Crystal & Symmetry & System & Method & Remark & Result & experiment \\
\hline
Mg6ZnSe3Te4 & R3m & - & mBJ & - & directional harmonic mean hole mass ⟨1/m$_h$*⟩⁻¹ 0.596 m₀ & - \\
Hg3Zn4Se7 & R3 & - & r2SCAN+rVV10 & - & CBM effective mass 0.06 m₀ & - \\
orthorhombic BaCaZn$_2$Ge$_2$ & Imm2 & - & optB88-vdW & - & DOS within ~0.4 eV of E$_F$ 0.289 states/eV per atom & - \\
monoclinic InGaBAlP$_4$ & Pm & - & RS-DDH & - & calculated E$_{gap}$ 1.13 eV & - \\
trigonal NaRhSe$_2$ & P$\bar{3}$m1 & - & HLE17 & doubtful & directional harmonic mean hole mass ⟨1/m$_h$*⟩⁻¹ 2.092 m₀ & - \\
monoclinic CaZnP & C2/m & +2% uniaxial strain along [010] & evGW0@r2SCAN & - & calculated E$_g$^dir 1.476 eV & - \\
rhombohedral barium hexafluorohafnate & R$\bar{3}$m & - & r2SCAN+D3(BJ)-ATM & - & average volume per atom 15.3 Å3/atom & - \\
MgCd2Be2Te5 & I-4m2 & +1.12% shear strain between [001] and [110] & DFT (PBEsol) & - & static dielectric constant ε$_0$ 10.1 & - \\
tetragonal LaTiSiGe$_2$ & I$\bar{4}$m2 & - & DFT (PBEsol) & - & stiffness matrix element C33 109.0 GPa; stiffness matrix element C44 58.71 GPa; directionally averaged bare plasma frequency 2.693 eV; in-plane Drude plasma frequency 2.943 eV; c-axis unscreened plasma energy 2.105 eV; bulk resistivity × MFP, directional mean 17.73 10⁻¹⁶ Ω m² & - \\
tetragonal MgZnSn$_2$As$_4$ & I$\bar{4}$ & +2% biaxial strain in the (100) plane, other dimensions held & HSE06 hybrid DFT & - & calculated E$_g$^dir 0.720 eV; ΔE vs. the undeformed cell 7.996 meV/atom; mean in-plane stress (negative in compression) 2.367 GPa & - \\
PtAg3 & Pm-3m & +2% uniaxial strain along [001] & rSCAN & - & average volume per atom 16.7 Å3/atom & - \\
rhombohedral HgMg$_3$TeSe$_3$ & R3m & - & HSE06 hybrid DFT & - & calculated E$_{gap}$ 1.96 eV & - \\
orthorhombic HgZn$_3$STe$_3$ & Amm2 & - & MACE-MPA-0 (machine-learned potential) & - & lowest ω$_{opt}$(Γ) (< 0 if imaginary) 18.71 cm⁻¹ & - \\
MoW5Ru2C2N2 & C2 & - & PET-OMat-S (machine-learned potential) & - & modulus of rigidity (Hill average) 129.1 GPa; VRH-averaged elastic modulus E 339.1 GPa; highest phonon frequency at q = 0 for the cell used in the calculation 745.1 cm⁻¹; mixing enthalpy with respect to Imm2 Mo$_3$RuCN and Imm2 W$_3$RuCN 0.528 meV/atom; Poisson's ratio ν$_H$ in the Hill approximation 0.314; polycrystalline longitudinal sound velocity 5.792 km/s & - \\
Ca2PdCuAl4 & Amm2 & - & HSE06 hybrid DFT & - & lowest ω$_{opt}$(Γ) (< 0 if imaginary) 104.7 cm⁻¹ & - \\
tetragonal Al$_4$AsS$_3$ & I4/mmm & - & PET-OMAD-S (machine-learned potential) & - & modulus of rigidity (Hill average) 37.05 GPa; VRH-averaged elastic modulus E 96.38 GPa; stiffness matrix element C11 146.0 GPa; stiffness matrix element C12 48.31 GPa; stiffness matrix element C13 47.98 GPa; stiffness matrix element C33 144.6 GPa & - \\
trigonal Hf$_2$PtS$_3$Se$_3$ & P3m1 & - & vdW-DF3-opt2 & - & average volume per atom 22.1 Å3/atom & - \\
cubic Rb$_3$RhH$_6$ & Fm$\bar{3}$m & -2.4% uniaxial strain along [110] & r2SCAN meta-GGA & - & ΔE vs. the undeformed cell 1.100 meV/atom; longitudinal stress in uniaxial tension (+) or compression (−) -0.900 GPa & - \\
tetragonal NbTa$_3$ & P4/mmm & - & DFT (PBEsol) & without LO-TO splitting & ω$_{max}$(Γ) 197 cm⁻¹ & - \\
Nb4Ni4SiGe3 & I4mm & - & DFT (PBEsol) & - & polycrystalline longitudinal sound velocity 6.210 km/s; polycrystalline transverse sound velocity 3.253 km/s; Debye temperature derived from elastic moduli 451.0 K & - \\
cubic NbWMo$_2$ & F$\bar{4}$3m & - & r2SCAN meta-GGA & - & average volume per atom 16.2 Å3/atom & - \\
alpha-PbO2-type germanium oxide & - & - & GW (G0W0 from PBE) & - & calculated E$_g$^dir 3.628 eV & GeO2 (rutile, P42/mnm): band gap = 4.68 eV \\
hexagonal NbNi$_2$Al & P6$_3$/mmc & - & DFT (PBEsol) & - & DOS within ~0.2 eV of E$_F$ 0.598 states/eV per atom; modulus of rigidity (Hill average) 91.43 GPa; VRH-averaged elastic modulus E 237.6 GPa; stiffness matrix element C11 327.0 GPa; stiffness matrix element C12 134.5 GPa; stiffness matrix element C13 119.2 GPa & - \\
orthorhombic Ge$_2$Si & Imm2 & -4.5% uniaxial strain along [001] & DFT (PBEsol) & - & maximum distance from Ge to its first-shell neighbors 2.441 Å; ⟨ε$_⊥$⟩ 1.378 % & - \\
Ca2CuAl3 & R-3m & - & r2SCAN+SOC & - & formation enthalpy -0.32 eV per atom & - \\
rhombohedral Sc$_2$GeSe & R$\bar{3}$m & - & DFT-LDA & - & average volume per atom 19.4 Å3/atom & - \\
tetragonal digallium pentatelluride & I4/m & +2.4% shear strain between [001] and [110] & r2SCAN meta-GGA & - & static dielectric constant ε$_0$ 21.6 & - \\
rhombohedral Rb$_4$KH$_5$ & R$\bar{3}$m & - & HSE06 hybrid DFT & - & average volume per atom 26.4 Å3/atom & - \\
InB3As4 & Cm & - & HSE06 hybrid DFT & - & calculated E$_g$^dir 0.738 eV & - \\
hexagonal NbAu$_2$ & P6/mmm & at 4 GPa & DFT-LDA & - & DOS within ~0.2 eV of E$_F$ 0.299 states/eV per atom; average v$_F$ 6.406 10⁵ m/s & - \\
orthorhombic titanium monoaluminide & Cmcm & - & BEEF-vdW & - & average volume per atom 16.5 Å3/atom & - \\
TlZnInI2Br4 & C2 & - & rev-vdW-DF2 & - & compression modulus 19 GPa & - \\